DFT results

InAlN2 (Pmc21), electrons / PBEsol on HSE06 bands / all-valley density-of-states mass m_DOS at 300 K: 0.22 m0 / effective density of states (300 K): 0.26 ×10¹⁹ per cm³ / S (model, 1e18 cm⁻³, 300 K): -260 μV K⁻¹ / calculated maximum power factor S²σ at T = 300 K: 10 μW/(cm K²) / ε_inf: 5.20 / static relative permittivity: 9.9